1. Nb<sub>2</sub>Mn<sub>2</sub>Fe<sub>2</sub>Si<sub>5</sub> in Ibam, No. 72, double counting: fixed, kelvin: 600: PBEsol+DMFT at 600 K with a fixed double counting, paramagnetic PM-state E<sub>gap</sub> (DMFT) 0.0 eV, effective mass enhancement from dynamical mean-field theory 1.80, electronic specific heat coefficient γ per formula unit from dynamical mean-field theory 55.1 mJ/(mol K²), largest screened local moment along one axis from paramagnetic DMFT 0.80 μB, largest single-axis instantaneous local moment from dynamical mean-field theory 2.12 μB
2. Li<sub>2</sub>CdGe in P4/nmm, No. 129: r²SCAN atomic volume 16.6 Å³ per atom
3. Mg<sub>3</sub>Rh<sub>2</sub>H<sub>12</sub> in Pn-3, No. 201: the RPA on a reaction (on r²SCAN's orbitals, with some energies from r²SCAN) (remark: from its rivals) mean ΔE<sub>RPA</sub> for complete H<sub>2</sub> loss 0.36 eV per molecule
4. CoNi in P-6m2: PBEsol+DMFT at 600 K with a fixed double counting, paramagnetic PM-state E<sub>gap</sub> (DMFT) 0.0 eV, effective mass enhancement from dynamical mean-field theory 2.26, electronic specific heat coefficient γ per formula unit from dynamical mean-field theory 37.6 mJ/(mol K²), largest single-axis instantaneous local moment from dynamical mean-field theory 1.66 μB, largest screened local moment along one axis from paramagnetic DMFT 0.94 μB
5. SrCdS<sub>2</sub> in P6<sub>3</sub>mc, No. 186: r²SCAN calculated band gap E<sub>g</sub> 1.84 eV
6. LiTcO3 in R3c: r²SCAN formation energy -1.81 eV/atom
7. CoFe4B12N12Se3S2 in C2/m: r²SCAN maximum local moment m<sub>max</sub> 2.82 μB, J<sub>s</sub> 0.05 T
8. LiNbFe<sub>2</sub>SiP in P4/nmm, No. 129: r²SCAN formation energy -0.56 eV/atom
9. TlPb3Se3I in Pm-3m: r²SCAN+rVV10 atomic volume 31.1 Å³ per atom
10. Cu2Zn3O4 in Pmc21: r²SCAN formation energy -1.16 eV/atom
11. BiPaS<sub>4</sub> in Pmc2<sub>1</sub>, No. 26: r²SCAN+rVV10 net magnetization 0.00 Bohr magnetons per atom
12. NiPd<sub>2</sub>O<sub>3</sub> in R-3m, No. 166: r²SCAN+U maximum local moment m<sub>max</sub> 1.37 μB, J<sub>s</sub> 0.02 T, magnitude of the spin polarization at the Fermi level 56 %, energy of the lowest non-ferromagnetic order relative to the ferromagnetic state 33 meV per magnetic atom